r2SCAN predicts that CrMoP2 (#187) (6% unlike-species pairs, P-6m2 ordering) has an atomic volume of 13.4 Å3/atom.
HSE06 gives ScPt2Ni (#139) a calculated E_g of 0.00 eV.
PET-MAD-S 1.6 (machine-learned potential) gives ZrTi2Mo (P4/mmm) a heat of formation of -0.07 eV atom⁻¹.
rVV10 gives C6H2Br2N2O (P212121) (at 2 GPa) a CBM effective mass of 3.54 m₀.
PBEsol predicts that Cr4PdAlS8 (#216) (up-up-down-down magnetic structure) has a largest local magnetic moment (spin contribution) of 2.601 μB, a magnetic energy difference ΔE vs. the FM-start calculation of 36.31 meV per Cr atom and an electronic density of states near the Fermi level (within about 0.4 eV) of 0.494 states/eV per atom.
PBEsol+SOC predicts that CsCl-type CoSi (Pm-3m) (-0.5% uniaxial strain along [111]) has an electronic density of states near the Fermi level (within about 0.2 eV) of 0.900 states/eV per atom, a largest local magnetic moment (spin contribution) of 0.471 μB and a maximum absolute site-resolved orbital moment m_orb of 0.012 μB.
revTPSS predicts that CoAsS (#31) (initialized as orthorhombic Pmn2_1) (remark: doubtful: it includes the strain energy of another functional's geometry) has an energy relative to the Pca21 phase of 14.68 meV atom⁻¹.
PBEsol+DMFT gives Co2NiCu3Sn2 (#6) a calculated E_g of 0.00 eV.